DFT results

the asymmetric 48.6° grain boundary (2 -5 0)/(-14 -1 8) (Σ87) in bcc Mo
functional: r2SCAN + Landauer transport
remark: this method missed its lab check
specific resistance (resistance × area): 0.893 fΩ m²
mean electron reflection probability for incidence from the (2 -5 0) grain: 52.4 %
mean electron reflection probability for incidence from the (-14 -1 8) grain: 51.5 %
specific Landauer conductance (per unit area): 0.5818 ×10¹⁵ S/m²

B/Ru(10-11) adlayer system with atomic B, slab cell with a surface area of 0.93 nm²
functional: optB88-vdW//rev-vdW-DF2
remark: lies above a mixture of thinner and denser layers in rev-vdW-DF2
integral formation energy per adsorbate at 9.7 nm⁻², BH3(g)/H2(g) references: -1.46 eV

Cu (copper) (Fm-3m), free-standing 1.24 nm thick (111) film, 6 atomic layers thick, top surface covered by an ordered nitrogen overlayer at 9 atoms nm⁻², T = 300 K, current ∥ [1-21]
functional: RPBE on rescaled r2SCAN geometries
remark: not checked against measurements
ballistic conductance per unit width: 13.6 G₀/nm
G_ballistic/A: 0.826 ×10¹⁵ S/m²
ballistic conductance per unit area normalised by its bulk value: 0.770
conductivity ratio σ/σ_bulk assuming equal, constant relaxation times: 0.475
ballistic conductance ratio G/G_clean (same crystallographic direction): 0.774

clean W(110), reaction HfCp(NMe2)3 → C11H22HfN3* + H* (by C-H scission; HfCp(NMe2)3 = (cyclopentadienyl)tris(dimethylamido)hafnium) at a full inhibitor layer of hexafluoroacetylacetone (enol) (bound by Hhfac → C5HO2F6* + ½ H2; 2.0 per nm²), less one molecule per cell,, 1.48 nm² surface unit cell, gas-phase pressure of 10 Pa
functional: transition-state theory on optB88-vdW//r2SCAN+rVV10
remark: not checked against measurements; an unconfirmed saddle; assumes that the H is carried off; with estimated vibrations
log10 of the net turnover frequency in s⁻¹ at 150 °C, neglecting competing reactions: -0.6
log10 of the net turnover frequency in s⁻¹ at 250 °C, neglecting competing reactions: 2.0
log10 of the net turnover frequency in s⁻¹ at 350 °C, neglecting competing reactions: 3.4

single Zn adatom on bare α-quartz SiO2(0001), closed by siloxane bridges
functional: transition-state theory on rev-vdW-DF2
remark: the same calculation in r2SCAN+rVV10 missed its lab check on barriers; the prefactor is assumed, and may be tenfold off; only a scale, as the barrier is under 3 kT
surface-diffusion hop rate per path, second-lowest-barrier direction, 25 °C: 3.1e+12 s⁻¹
surface-diffusion hop rate per path, second-lowest-barrier direction, 100 °C: 4.4e+12 s⁻¹
surface-diffusion hop rate per path, second-lowest-barrier direction, 250 °C: 7.3e+12 s⁻¹
surface-diffusion hop rate per path, second-lowest-barrier direction, 400 °C: 1e+13 s⁻¹

gaseous tetrakis(diethylamido)zirconium (Zr(NEt2)4), N atom (bonded to 2 C and Zr; one of 4 alike), molecule in vacuo
functional: r2SCAN on r2SCAN+rVV10 geometries
ground-state Bader charge of N: -1.31 e
QTAIM charge of N in the presence of the core hole, including the hole's charge: -1.21 e
initial-state ΔBE(N 1s) range across like atoms (max − min): 0.19 eV

added nitrogen atom in amorphous MoN, mean of the model structures
functional: r2SCAN on a learned potential's geometries
remark: a learned potential made the glass; too high, as those sites weren't relaxed in DFT
median energy of its other sites above the most stable: 3.16 eV

gas-phase reaction SnH(NH2)⁻ → Sn(NH2)⁻ + H
functional: ωB97M-V//ωB97X-D3(BJ)
remark: not checked against measurements
ΔE_diss(0 K): 2.67 eV

Ga dangling bond (backed by two As and one O) with added F near the interface of Al2O3 on cation-terminated In0.5Ga0.5As(001), 0.4 Å from interface 1 into the In0.5Ga0.5As, whose upper (001) face is cation-terminated and abuts Al2O3
functional: HSE06 hybrid DFT
remark: one site in one model; the site was built around H, so may be tight; a lower structure may be missing; not checked against measurements
binding energy (positive if bound) relative to interstitial F 6.6 Å into the In0.5Ga0.5As (Fermi level at the VBM of In0.5Ga0.5As): 1.77 eV
binding energy (positive if bound) relative to interstitial F 6.6 Å into the In0.5Ga0.5As (Fermi level at mid-gap of In0.5Ga0.5As): 1.93 eV
binding energy (positive if bound) relative to interstitial F 6.6 Å into the In0.5Ga0.5As (Fermi level at the CBM of In0.5Ga0.5As): 1.93 eV

gas-phase EI fragmentation pathway InHBr2 + e⁻ → InHBr + Br⁺ + 2e⁻
functional: CCSD(T)//ωB97X-D3(BJ)
remark: not checked against measurements
0 K thermochemical limit for the reaction: 15.07 eV

NiSi (nickel monosilicide) (Pnma), free-standing 0.67 nm thick (010) film, 4 atomic layers thick, top surface covered by an ordered hydrogen overlayer at 3.5 atoms nm⁻², T = 300 K, current ∥ [001]
functional: RPBE on rescaled r2SCAN geometries
remark: not checked against measurements
ballistic conductance per unit width: 2.81 G₀/nm
G_ballistic/A: 0.322 ×10¹⁵ S/m²
ballistic conductance per unit area normalised by its bulk value: 0.657
conductivity ratio σ/σ_bulk assuming equal, constant relaxation times: 0.324
ballistic conductance ratio G/G_clean (same crystallographic direction): 0.705

chlorinated monoclinic HfO2(-111) surface with 2.3 terminal and 6.9 bridging Cl atoms per nm², reaction Cl* + SiMe3(NMe2) → NMe2* + SiMe3Cl (SiMe3(NMe2) = (dimethylamino)trimethylsilane), in-plane cell area 1.31 nm²
functional: r2SCAN+rVV10
remark: this method missed its lab check on barriers; includes the strain of a crowded layer
activation energy from the adsorbed state: 3.00 eV
transition-state level, with the zero of energy at the separated reactants: 2.49 eV

NaCl-type MgO with 2 Be substituted for Mg per 16 formula units, one quasi-random supercell, (001)-oriented film, +1% epitaxial strain, P1 symmetry
functional: DFT-LDA
remark: not checked against measurements
strain energy relative to the unstrained cell: 3.0 meV per formula unit
mean of the two in-plane principal stresses (tension taken as positive): 2.7 GPa

amorphous Ga-Zn oxide (Ga:Zn = 1:1), O atom (bonded to 1 Ga and 3 Zn; 2.82 Å from the defect) at an O vacancy holding one H (charge -1; as H on metal; the missing O was bonded to 2 Ga and 2 Zn; nearest metals Ga at 1.5 Å, Ga at 1.6 Å, Zn at 1.9 Å, Zn at 2.4 Å and Zn at 2.9 Å)
functional: LAK on r2SCAN geometries
remark: such values missed their lab check; a learned potential made the glass; metals trap two of the electrons, and in HSE06 such forms are almost never as stable as charge +1
¹⁷O C_Q: -2.82 MHz

Cl/Ir(111) with 15.7 Cl atoms nm⁻² adsorbed on the originally clean surface, 0.76 nm² slab cell
functional: r2SCAN+rVV10
remark: a rebuilt layer, which a real surface needn't reach
mean Bader charge of lifted surface Ir bonded to 6 Cl from the added atoms, before modification: -0.07 e
average Bader atomic charge after the modification, for lifted surface Ir bonded to 6 of the added Cl: 1.11 e

amorphous oxide of In and Ga in the atomic ratio 1:1, O atom (bonded to 3 In and 1 Ga; to 2 In and 1 Ga without the defect; 3.63 Å from the defect) at interstitial H (charge -1; as a hydroxyl; nearest metals Ga at 2.5 Å, Ga at 2.5 Å, Ga at 2.5 Å, In at 2.5 Å and Ga at 3.1 Å)
functional: r2SCAN meta-GGA
remark: such values missed their lab check; a learned potential made the glass; metals trap two of the electrons, and in HSE06 such forms are almost never as stable as charge +1; includes a lasting rearrangement of the glass
¹⁷O C_Q: 4.58 MHz
electric field gradient asymmetry parameter: 0.64